DFT results

- wurtzite GaN alloyed with Ca and Ge at 8.33% and 8.33% of the cation sites, respectively, no applied stress, one SQS realization with cell contents Ga₄₀Ca₄Ge₄N₄₈: DFT (r2SCAN) (remark: not checked against measurements) lattice constant a 3.226 Å, lattice constant c 5.243 Å
- Ge in Fd-3m, interstitial Li at the coherent twin boundary on (111), charge +1: r²SCAN (VASP) (remark: not checked against measurements; the reference site may not be converged) segregation energy (on the lowest site in the fault, negative if bound) -0.095 eV
- reaction NiCp2(g) + Si2H6(g) → NiSi2(s) + 2 CpH(g) + 2 H2(g): ωB97M-V with measured sublimation enthalpies and rev-vdW-DF2's formation energy of the solid (remark: this method missed its lab check) reaction enthalpy at 298 K -2.31 eV
- Cl/Si(110), reaction SiH4(g) + Cl* → SiH3* + HCl(g) (exchange with a surface group; the two bonds swap partners) at a surface Si atom, lateral cell area of 1.25 nm²: r²SCAN+rVV10 (remark: includes the strain of a crowded layer) zero-point correction to the activation barrier (from the adsorbed state) -0.04 eV, zero-point correction to the transition-state energy (relative to the separated reactants) -0.02 eV, zero-point correction to the adsorption energy before reaction 0.02 eV, zero-point correction to the reaction energy (from the separated reactants to the separated products) 0.00 eV
- O vacancy close to the Ge(001)/GeO₂ interface, 2.1 Å into the amorphous GeO2 from interface 1, total charge 0, reaction: Ge-Ge + H2 → Ge-H + H-Ge: DFT (r2SCAN) (remark: one path at one site in one model; may include a change elsewhere in the stack; only H's modes are counted; not checked against measurements) zero-point correction to the forward barrier (with hydrogen) -0.019 eV, zero-point correction to the forward barrier (with deuterium) -0.014 eV, zero-point correction to the reverse barrier (with hydrogen) -0.097 eV, zero-point correction to the reverse barrier (with deuterium) -0.068 eV, zero-point correction to the reaction energy (with hydrogen) 0.077 eV, zero-point correction to the reaction energy (with deuterium) 0.055 eV
- amorphous In-Zn oxide (In:Zn = 1:5), Zn atom (bonded to 4 O; 3.85 Å from the defect) at interstitial H (charge -1; as a hydroxyl; nearest metals Zn at 2.3 Å, Zn at 2.4 Å, Zn at 2.4 Å, Zn at 2.5 Å and In at 2.8 Å): HSE06 on r²SCAN geometries (remark: such values missed their lab check; a learned potential made the glass; it may ionize in a larger cell; metals trap two of the electrons, and in HSE06 such forms are almost never as stable as charge +1) quadrupole coupling C_Q of ⁶⁷Zn -20.9 MHz
- methylated amorphous SiO₂ with 2.8 Si-CH₃/nm² and 1.4 OH/nm² (model of SiOCH), reaction WF6 → WF5* + F* (opening one of the surface's Si-O bonds), 1.45 nm² supercell, gas pressure 10 Pa: transition-state theory on r²SCAN+rVV10 (remark: this method missed its lab check on sticking probabilities; one patch of a glass that a learned potential made; the product can fall back, so it assumes a further step that takes 1 s; the slab may have a lower form; with estimated vibrations) log10 of the net rate per site in s⁻¹, ignoring competing reactions (150 °C) -15.2, log10 of the net rate per site in s⁻¹, ignoring competing reactions (250 °C) -14.9, log10 of the net rate per site in s⁻¹, ignoring competing reactions (350 °C) -14.7, log10 of the net rate per site in s⁻¹, ignoring competing reactions (450 °C) -14.5
- reaction Hf(OH)₃(g) → Hf(OH)₂(g) + OH(g): CCSD(T)//ωB97X-D3(BJ) (remark: not checked against measurements) bond dissociation energy at 0 K 5.34 eV
- gas-phase dissociative electron attachment e⁻ + SnEt4 → SnEt3 + C2H5⁻: r²SCAN-D4//ωB97X-D3(BJ) (remark: not checked against measurements) thermochemical threshold energy at 0 K 2.87 eV
- gaseous S(O)H, name: hydridooxosulfur: binary-encounter-Bethe (BEB) theory on Hartree-Fock orbitals with an ωB97M-V threshold (remark: not checked against measurements) peak total electron-impact ionization cross section 4.77 Å², electron energy at the peak of the ionization cross section 80 eV
- Lu₅Si₃C in P6₃/mcm, #193, cell and coordinates from the r²SCAN meta-GGA: hybrid DFT (HSE06) mean Fermi velocity 3.28 ×10⁵ m/s
- the aqueous reaction HCl + Ti(OH)2(OOH)(NHTi(OH)3) → TiCl(OH)2(OOH) + Ti(OH)3(NH2), undissociated molecules at 1 mol/L in pure water, no explicit solvent: DLPNO-CCSD(T)/CBS//B3LYP-D4 plus ωB97M-V/SMD solvation (remark: checked against only a few measurements) Gibbs energy of reaction at 25 °C -96.0 kJ/mol
- isolated neutral Al–Br atom pair, zero of energy at infinitely separated atoms, lowest electronic state obtained: scalar-relativistic MP2 (remark: not checked against measurements) interaction energy (0.2 Å apart) 8662.6 eV, interaction energy (0.25 Å apart) 5420.1 eV, interaction energy (0.3 Å apart) 3534.8 eV, interaction energy (0.35 Å apart) 2399.0 eV, interaction energy (0.4 Å apart) 1696.8 eV, interaction energy (0.45 Å apart) 1245.6 eV
- rearranged, fluorinated (101̄0) surface of wurtzite ZnO with fluorine on it, after exchange of 3.0 oxygen atoms per square nanometer for 2 F each, removal of one surface atom as ZnF2(g), A = 1.34 nm² per surface cell: r²SCAN+rVV10 (remark: not checked against measurements; a rebuilt layer, which a real surface needn't reach; an upper bound) removal energy (at the easiest site found, with any ligands taken from the surface) 3.32 eV
- F⁻ attack on a B(OH)₂-OB(OH)₂ cluster representing B₂O₃ with B–O bond rupture in aqueous medium, 3 added explicit waters, c(etchant) = 1 mol/L, along the associative path: ωB97M-V/SMD//B3LYP-D4 (remark: this method missed its lab check) gas-phase electronic part of the Gibbs energy barrier at 25 °C -62.7 kJ/mol, continuum solvation part of the Gibbs energy barrier at 25 °C 64.3 kJ/mol, zero-point part of the Gibbs energy barrier at 25 °C 8.4 kJ/mol, thermal enthalpy part of the Gibbs energy barrier at 25 °C -3.0 kJ/mol, entropic (-TΔS) part of the Gibbs energy barrier at 25 °C 60.8 kJ/mol
- Ta in Im-3m, coherent twin boundary on (112), after sliding sideways from the ideal structure, under 3% compressive strain along the plane's normal, counting the work against that constant stress: DFT (r2SCAN) (remark: rough) expansion normal to the fault 0.03 Å